Simulation summary

Q: What does r2SCAN give for tetragonal ordered Mg0.25Cd0.25Zn0.5 (I4/mmm)?
A: The lowest optical-branch frequency at the BZ center (negative for an imaginary mode) is 94.06 cm⁻¹.

Q: What does rVV10 give for cubic HgRhNiIn (F-43m)?
A: The lowest optical-branch frequency at the BZ center (negative for an imaginary mode) is 102.0 cm⁻¹.

Q: What does PBEsol give for NiAs-type aluminum arsenide (P6_3/mmc) (-1.2% equibiaxial strain in (0001))?
A: The lowest optical-branch frequency at the BZ center (negative for an imaginary mode) is 152.2 cm⁻¹.

Task: estimate the PET-OMat-S (machine-learned potential) result for tetragonal Ti2CuGe (P4/mmm) (+1% equibiaxial strain in (001)).
Answer: lowest optical-branch frequency at the BZ center (negative for an imaginary mode) 114.6 cm⁻¹

Q: What does LDA give for tetragonal Rh4NiAu (P4/mmm)?
A: The lowest optical-branch frequency at the BZ center (negative for an imaginary mode) is 84.59 cm⁻¹.

Task: estimate the HSE06 result for tetragonal BaSrCu (I4mm).
Answer: lowest optical-branch frequency at the BZ center (negative for an imaginary mode) 50.31 cm⁻¹

Task: estimate the LDA result for hexagonal LiSrP (P-6m2) (+1.2% equibiaxial strain in (11-20)).
Answer: lowest optical-branch frequency at the BZ center (negative for an imaginary mode) 126.3 cm⁻¹

Q: What does PET-OMat-S (machine-learned potential) give for NbTiSi (I4/mmm)?
A: The lowest optical-branch frequency at the BZ center (negative for an imaginary mode) is 132.0 cm⁻¹.